{"formula": "Si(110) with a full monolayer of atomic H in atop positions", "case": "ordered monolayer of the alkene C12H7F17 (Si-H* + R-CH=CH2 → Si-CH2CH2R*, R = 1H,1H,2H,2H-perfluorodecyl), Γ = 2.39 molecules nm⁻², 1/cell", "xc": "rev-vdW-DF2", "remark": "this kind of calculation missed its lab check; such changes were mostly too negative", "coating-induced work function change Δφ from the vacuum level shift under flat-band conditions [eV]": -0.24}
{"formula": "pristine AlN(10-10)", "case": "ordered monolayer of the thiol C11H25NS (R-SH → RS* + H*, R = 11-aminoundecyl, H* on a surface anion), Γ = 4.32 molecules nm⁻², 2/cell", "xc": "r2SCAN+rVV10 on rev-vdW-DF2 geometries", "remark": "this kind of calculation missed its lab check; such changes were mostly too negative", "coating-induced work function change Δφ from the vacuum level shift under flat-band conditions [eV]": -0.55}
{"formula": "bare m-ZrO2(-111) surface", "case": "ordered monolayer of the phosphonic acid C12H11O3P (R-PO(OH)2 → RPO3H* + H*, R = biphenyl-4-yl, H* on a surface anion), Γ = 2.25 molecules nm⁻², 1/cell", "xc": "BEEF-vdW on rev-vdW-DF2 geometries", "remark": "this kind of calculation missed its lab check; such changes were mostly too negative; protons moved, so the layer isn't quite the equation's product", "coating-induced work function change Δφ from the vacuum level shift under flat-band conditions [eV]": -1.16}
{"formula": "4H-SiC (0001) bearing a single OH on each uppermost Si atom", "case": "ordered monolayer of the silanetriol C6H8O3Si (O-H* + R-Si(OH)3 → O-Si(OH)2R* + H2O, R = phenyl), Γ = 3.49 molecules nm⁻², 2/cell", "xc": "optB88-vdW on rev-vdW-DF2 geometries", "remark": "this kind of calculation missed its lab check; on the hexagonally stacked one of this polytype's two terraces; such changes were mostly too negative; the silanes aren't cross-linked; the uncoated slab has two close forms, which differ in work function", "coating-induced work function change Δφ from the vacuum level shift under flat-band conditions [eV]": -0.08}
{"formula": "pristine NiAl(110)", "case": "ordered monolayer of the thiol C7H8S (R-SH → RS* + ½ H2, R = benzyl), Γ = 3.46 molecules nm⁻², 2/cell", "xc": "rev-vdW-DF2", "remark": "this kind of calculation missed its lab check; such changes were mostly too negative", "work-function modification Δϕ due to the coating [eV]": -1.01}
{"formula": "pristine RuAl(110)", "case": "ordered monolayer of the thiol C11H25NS (R-SH → RS* + ½ H2, R = 11-aminoundecyl), Γ = 3.19 molecules nm⁻², 2/cell", "xc": "rev-vdW-DF2", "remark": "this kind of calculation missed its lab check; r2SCAN+rVV10's magnetism here may be an artefact; such changes were mostly too negative", "work-function modification Δϕ due to the coating [eV]": -1.00}
{"formula": "unmodified tantalum (110)", "case": "ordered monolayer of the phosphonic acid C11H26NO3P (R-PO(OH)2 → RPO3H* + ½ H2, R = 11-aminoundecyl), Γ = 5.21 molecules nm⁻², 2/cell", "xc": "optB88-vdW on rev-vdW-DF2 geometries", "remark": "this kind of calculation missed its lab check; such changes were mostly too negative; noisy by about 0.05 eV", "work-function modification Δϕ due to the coating [eV]": -3.04}
{"formula": "bare tetragonal W2N(001), of the β-Mo2N type", "case": "ordered monolayer of the carboxylic acid C5H10O2 (R-COOH → RCOO* + ½ H2, R = butyl), 5.46 molecules per nm², 1 per cell", "xc": "rev-vdW-DF2", "remark": "this kind of calculation missed its lab check; such changes were mostly too negative", "work-function modification Δϕ due to the coating [eV]": -1.58}
{"formula": "clean rutile TiO2(110)", "case": "ordered monolayer of the phosphonic acid C11H23O3P (R-PO(OH)2 → RPO3H* + H*, R = undec-10-enyl, H* on a surface anion), Γ = 3.49 molecules nm⁻², 2/cell", "xc": "rev-vdW-DF2", "remark": "this kind of calculation missed its lab check; sensitive to the slab's thickness; such changes were mostly too negative; protons moved, so the layer isn't quite the equation's product", "coating-induced work function change Δφ from the vacuum level shift under flat-band conditions [eV]": -1.28}
{"formula": "unmodified silver (111)", "case": "ordered monolayer of the alkyne C14H26 (R-C≡CH → RCC* + ½ H2, R = dodecyl), Γ = 5.56 molecules nm⁻², 2/cell", "xc": "r2SCAN+rVV10 on rev-vdW-DF2 geometries", "remark": "this kind of calculation missed its lab check; such changes were mostly too negative", "work-function modification Δϕ due to the coating [eV]": -1.67}
{"formula": "unmodified nickel (111)", "case": "ordered monolayer of the thiol C6HF5S (R-SH → RS* + ½ H2, R = pentafluorophenyl), Γ = 3.85 molecules nm⁻², 2/cell", "xc": "optB88-vdW on rev-vdW-DF2 geometries", "remark": "this kind of calculation missed its lab check; such changes were mostly too negative; noisy by about 0.05 eV", "work-function modification Δϕ due to the coating [eV]": -0.02}
{"formula": "bare TiN(100)", "case": "ordered monolayer of the carboxylic acid C13H23F3O2 (R-COOH → RCOO* + ½ H2, R = 12,12,12-trifluorododecyl), 3.2 molecules per nm², 2 per cell", "xc": "r2SCAN+rVV10 on rev-vdW-DF2 geometries", "remark": "this kind of calculation missed its lab check; such changes were mostly too negative", "work-function modification Δϕ due to the coating [eV]": 0.98}